DFT results

[r²SCAN] ZrB2 (space group P6/mmm), Os migration by the vacancy mechanism, on Zr's site, paired with a vacancy of Zr, rich limits set by the pure elements or spontaneous vacancies, ignoring other compounds (remark: this method missed its lab check; may not be converged with the cell's size; diffusion in real samples may be far faster): diffusion activation energy at the equilibrium vacancy concentration under Zr-rich conditions = 9.53 eV, diffusion activation energy at the equilibrium vacancy concentration under B-rich conditions = 6.33 eV
[DD-r²SCAN + one-dimensional multiphonon theory with HSE06 coupling] cubic diamond (C), substitutional Ti dopant (TiC), net spin 1 μB at charge +1 and 0 μB at charge 0 (remark: such values missed their lab check badly, and real capture can be far faster): σp (direct multiphonon, 300 K, q = 0) = 2.2e-14 cm²
[PBEsol ΔSCF on r²SCAN+rVV10 geometries] bare m-HfO₂(001) surface, Ga atom (bonded to 3 C, and to O of the surface) of intact adsorbed GaEt3, coverage 0.95 per nm² (remark: its lab check passed, but had no case like this; the surface is metastable, as it has a lower form; its calibration, in a metal, may not carry over): Ga 2p3/2 binding energy (referenced to the vacuum level of the adsorbate-free surface, calibrated to one measured line) = 1121.76 eV
[HSE06 on r²SCAN+rVV10 geometries] single-layer Al₂Te₃ with an α-In₂Se₃-type structure, relaxed from a polar start, fourfold metal below and sixfold above (remark: not checked against measurements): out-of-plane 2D polarisation (positive upwards) = -12.76 pC/m, electric potential of the vacuum above relative to the vacuum below = -1.441 V
[RPBE at r²SCAN's lattice] 2H-AlN, Ca–Si complex (CaAl–SiAl), charge 0, C1 symmetry, local vibrational mode: the only one, mainly a stretch of N-Si (remark: may lie within the host's longitudinal optical band): harmonic vibrational frequency = 913 cm-1
[GGA-PBEsol] t-phase ZrO₂ (space group P42/nmc), clamped to the polar phase's (101) plane at -1% biaxial strain, in its own lowest orientation (remark: the same calculation in r2SCAN+rVV10 missed its lab check): relative energy (polar Pca2_1 film = 0) = 27.0 meV per formula unit
[r²SCAN] amorphous gallium zinc oxide with an atomic Ga:Zn ratio of 5:1, Ga atom (bonded to 5 O; to 4 O without the defect; 1.47 Å from the defect) at an O vacancy (charge +2; the missing O was bonded to 3 Ga; nearest metals Ga at 1.5 Å, Ga at 2.0 Å, Ga at 2.8 Å, Ga at 3.0 Å and Ga at 3.4 Å) (remark: such values missed their lab check; a learned potential made the glass): gallium-71 quadrupolar coupling C_Q = -15.6 MHz, EFG asymmetry parameter η = 0.48
[r²SCAN + Landauer transport] Ni impurity in a Σ3 [1-10](112) symmetric tilt boundary of FCC Rh, substituting for Rh, 1.41 solute atoms per nm² (remark: this method missed its lab check on pure metals' clean boundaries; what a magnetic solute adds depends strongly on the functional; the functionals differ on the solute's moment; may not be converged): AR_↑ = 0.766 fΩ m², RA_↓ = 0.780 fΩ m²
[r²SCAN with HSE06 band edges] monoclinic ordered Sc₀.₁₂₅Al₀.₈₇₅N (space group Cm), interstitial Ag (Agᵢ), an ordered alloy (remark: a lower state may be missing; not converged with the cell's size): zero-phonon energy for hole capture at a centre of charge -1 = 4.52 eV, E_rel (h⁺ capture at q = -1) = 0.84 eV, mean phonon energy ħω for hole capture at q = -1 = 64 meV, classical hole capture barrier (q = -1) = 4.03 eV, emission FWHM at 300 K for hole capture in charge state -1 = 0.59 eV
[HSE] sinoite (N₂OSi₂), Al–O complex (AlSi–ON), charge -1, spin 1/2, about C1 symmetry (remark: this charge is never the stable one): spin population summed over all Al atoms = 0.00 electrons, spin population summed over all N atoms = 0.21 electrons, spin population summed over all O atoms = 0.14 electrons, spin population summed over all Si atoms = 0.65 electrons
[r²SCAN+rVV10] θ-TaN(0001) with 1 ML NH on the bulk-continuation N sites, reaction N-TaCl4* + H → N-TaCl3* + HCl (ligand's removal by a hydrogen atom; following N-H* + TaCl5 → N-TaCl4* + HCl; the grafted Ta is bonded to one N of the surface), 0.89 nm² cell (remark: not checked against measurements): activation energy from the adsorbed state = 0.15 eV
[rev-vdW-DF2] reaction Ru(acac)2(CO)2* → Ru(acac)(CO)2* + acac* on Ru/Si-terminated CsCl-type RuSi(110), acac: acetylacetonate (remark: this method missed its lab check; DFT didn't follow the whole path): activation energy from the adsorbed reactant = 0.88 eV